We ran r2SCAN+rVV10 on a 6-atom Mg cluster on hydroxylated monoclinic HfO2(-111), with 2.3 terminal OH and 2.3 bridging OH per nm² (lowest form found, unreacted with the surface) (remark: this method missed its lab check; the program warned about an electronic state) and found that its −E_form per atom of the adsorbed cluster, relative to isolated adatoms (positive = stable) is 0.37 eV, its dissociation energy for loss of one atom as an isolated adatom is 0.49 eV, its per-atom energy with the bulk metal as zero is 0.59 eV, its E_b/n relative to isolated gas-phase atoms (positive = bound) is 1.22 eV, its fragmentation energy into adsorbed clusters of 4 and 2 atoms is -0.01 eV and its fragmentation energy into adsorbed clusters of 3 and 3 atoms is 0.34 eV.
When Mn_4 on the Ru(0001) surface with θ_H = 1 ML in fcc hollows (most stable cluster geometry obtained, surface reaction not included) is calculated with GGA-PBEsol (remark: the same calculation in r2SCAN+rVV10 missed its lab check; a larger cell may hold a lower, longer shape; rests on an intact structure that is metastable against reacting with the surface), the −E_form per atom of the adsorbed cluster, relative to isolated adatoms (positive = stable) is 0.44 eV, the dissociation energy for loss of one atom as an isolated adatom is 0.57 eV, the E_b/n relative to isolated gas-phase atoms (positive = bound) is 3.46 eV and the fragmentation energy into adsorbed clusters of 2 and 2 atoms is 0.97 eV.
We ran GGA-PBEsol on Re_5 on Si(111):CH3, one CH3 per outermost Si atom (most stable cluster geometry obtained, surface reaction not included) (remark: the same calculation in r2SCAN+rVV10 missed its lab check; rests on an intact structure that is metastable against reacting with the surface) and found that its −E_form per atom of the adsorbed cluster, relative to isolated adatoms (positive = stable) is 4.43 eV and its fragmentation energy into adsorbed clusters of 3 and 2 atoms is 7.38 eV.
When iron cluster (n = 2) on a bare InP(110) substrate (putative ground state, reactive adsorption included) is calculated with GGA-PBEsol (remark: the same calculation in r2SCAN+rVV10 missed its lab check; an atom lies within the surface; the lowest form lies wholly beneath the top layer; it reacts with the surface, and a lower structure may well be missing), the −E_form per atom of the adsorbed cluster, relative to isolated adatoms (positive = stable) is 0.32 eV, the per-atom energy with the bulk metal as zero is 1.04 eV and the E_b/n relative to isolated gas-phase atoms (positive = bound) is 4.62 eV.
We ran GGA-PBEsol on a 6-atom Ru cluster on θ-TaN(0001), with a full layer of NH in the places of the next N (lowest form found, unreacted with the surface) (remark: the same calculation in r2SCAN+rVV10 missed its lab check; the intact adatom is only metastable; rests on an intact structure that is metastable against reacting with the surface; an idealized termination) and found that its −E_form per atom of the adsorbed cluster, relative to isolated adatoms (positive = stable) is 1.23 eV and its dissociation energy for loss of one atom as an isolated adatom is 1.25 eV.
When monolayer MoSe2 with an adsorbed Bi_6 cluster (most stable cluster geometry obtained, surface reaction not included) is calculated with r2SCAN+rVV10 (remark: this method missed its lab check), the −E_form per atom of the adsorbed cluster, relative to isolated adatoms (positive = stable) is 1.77 eV, the dissociation energy for loss of one atom as an isolated adatom is 2.15 eV, the E_b/n relative to isolated gas-phase atoms (positive = bound) is 2.10 eV, the fragmentation energy into adsorbed clusters of 4 and 2 atoms is 1.39 eV and the fragmentation energy into adsorbed clusters of 3 and 3 atoms is 2.33 eV.
We ran HSE06+D3(BJ)//r2SCAN+rVV10 on a 4-atom Sb cluster on 4H-SiC(0001), with one H on each top Si atom (lowest form found, unreacted with the surface) (remark: the same calculation in r2SCAN+rVV10 missed its lab check; rests on an intact structure that is metastable against reacting with the surface) and found that its −E_form per atom of the adsorbed cluster, relative to isolated adatoms (positive = stable) is 2.20 eV.
When Fe_2/β-Si3N4(0001) (bare surface) (most stable cluster geometry obtained, surface reaction not included) is calculated with rev-vdW-DF2 (remark: the same calculation in r2SCAN+rVV10 missed its lab check; the surface is metastable, as it has a lower form), the −E_form per atom of the adsorbed cluster, relative to isolated adatoms (positive = stable) is -0.13 eV, the dissociation energy for loss of one atom as an isolated adatom is -0.27 eV, the per-atom energy with the bulk metal as zero is 0.56 eV and the E_b/n relative to isolated gas-phase atoms (positive = bound) is 4.47 eV.